Simulation summary

We ran r2SCAN+rVV10 shifted to the HSE06 gap on Br5 Cl2 Cs3 Ge2 in #139 and found that its theoretical absorption edge offset above Eg is 0.00 eV, its lowest photon energy with direct absorption coefficient α_dir ≥ 10 μm⁻¹ is 2.11 eV, its 589 nm absorption coefficient due to k-conserving transitions is 10 per μm and its η_max of an ideal 0.5 μm thick solar cell (direct transitions only) is 33.2 %.
When Ca1 Se3 Sn2 in #71 is calculated with r2SCAN+rVV10 shifted to the HSE06 gap, the theoretical absorption edge offset above Eg is 0.24 eV, the lowest photon energy with direct absorption coefficient α_dir ≥ 10 μm⁻¹ is 1.36 eV, the 589 nm absorption coefficient due to k-conserving transitions is 31 per μm and the η_max of an ideal 0.5 μm thick solar cell (direct transitions only) is 20.9 %.
We ran r2SCAN+rVV10 shifted to the HSE06 gap on As2 Cs1 Ga1 Zn1 in #12 and found that its theoretical absorption edge offset above Eg is 0.26 eV, its lowest photon energy with direct absorption coefficient α_dir ≥ 10 μm⁻¹ is 2.41 eV, its 589 nm absorption coefficient due to k-conserving transitions is 5.4 per μm and its η_max of an ideal 0.5 μm thick solar cell (direct transitions only) is 23.7 %.
We ran r2SCAN shifted to the HSE06 gap on Cu1 Li1 O1 in #139 and found that its theoretical absorption edge offset above Eg is 0.71 eV, its lowest photon energy with direct absorption coefficient α_dir ≥ 10 μm⁻¹ is 3.10 eV, its 589 nm absorption coefficient due to k-conserving transitions is 0.00 per μm and its η_max of an ideal 0.5 μm thick solar cell (direct transitions only) is 3.3 %.
We ran r2SCAN+rVV10 shifted to the HSE06 gap on LiInP2Se6 in C2 and found that its theoretical absorption edge offset above Eg is 0.73 eV, its lowest photon energy with direct absorption coefficient α_dir ≥ 10 μm⁻¹ is 3.16 eV, its 589 nm absorption coefficient due to k-conserving transitions is 0.00 per μm and its η_max of an ideal 0.5 μm thick solar cell (direct transitions only) is 7.8 %.
When zinc oxide in #108 is calculated with r2SCAN shifted to the HSE06 gap, the theoretical absorption edge offset above Eg is 0.04 eV, the lowest photon energy with direct absorption coefficient α_dir ≥ 10 μm⁻¹ is 3.33 eV, the 589 nm absorption coefficient due to k-conserving transitions is 0.00 per μm and the η_max of an ideal 0.5 μm thick solar cell (direct transitions only) is 8.8 %.
We ran r2SCAN shifted to the HSE06 gap on In1 Li1 S4 Zr1 in #74 and found that its theoretical absorption edge offset above Eg is 0.15 eV, its lowest photon energy with direct absorption coefficient α_dir ≥ 10 μm⁻¹ is 2.57 eV, its 589 nm absorption coefficient due to k-conserving transitions is 0.00 per μm and its η_max of an ideal 0.5 μm thick solar cell (direct transitions only) is 17.0 %.
When Fe1 O4 Sn1 Zn1 in #91 is calculated with r2SCAN+U shifted to the HSE06 gap, the theoretical absorption edge offset above Eg is 1.80 eV, the lowest photon energy with direct absorption coefficient α_dir ≥ 10 μm⁻¹ is 3.93 eV, the 589 nm absorption coefficient due to k-conserving transitions is 0.17 per μm and the η_max of an ideal 0.5 μm thick solar cell (direct transitions only) is 5.7 %.
When Cu1 Na1 O4 Pb1 in #74 is calculated with r2SCAN shifted to the HSE06 gap, the theoretical absorption edge offset above Eg is 0.66 eV, the lowest photon energy with direct absorption coefficient α_dir ≥ 10 μm⁻¹ is 2.38 eV, the 589 nm absorption coefficient due to k-conserving transitions is 1.2 per μm and the η_max of an ideal 0.5 μm thick solar cell (direct transitions only) is 14.7 %.
When CdCl2-type nickel(II) iodide in #166 is calculated with r2SCAN+U+rVV10 shifted to the HSE06 gap, the theoretical absorption edge offset above Eg is 0.37 eV, the lowest photon energy with direct absorption coefficient α_dir ≥ 10 μm⁻¹ is 2.90 eV, the 589 nm absorption coefficient due to k-conserving transitions is 0.00 per μm and the η_max of an ideal 0.5 μm thick solar cell (direct transitions only) is 8.1 %.
When Ag3 F18 Sb2 in #14 is calculated with r2SCAN+rVV10 shifted to the HSE06 gap, the theoretical absorption edge offset above Eg is 0.01 eV, the lowest photon energy with direct absorption coefficient α_dir ≥ 10 μm⁻¹ is 2.47 eV, the 589 nm absorption coefficient due to k-conserving transitions is 0.00 per μm and the η_max of an ideal 0.5 μm thick solar cell (direct transitions only) is 10.3 %.
When Gd2 O6 Pu1 in #164 is calculated with r2SCAN shifted to the HSE06 gap, the theoretical absorption edge offset above Eg is 0.70 eV, the lowest photon energy with direct absorption coefficient α_dir ≥ 10 μm⁻¹ is 2.41 eV, the 589 nm absorption coefficient due to k-conserving transitions is 0.29 per μm and the η_max of an ideal 0.5 μm thick solar cell (direct transitions only) is 13.0 %.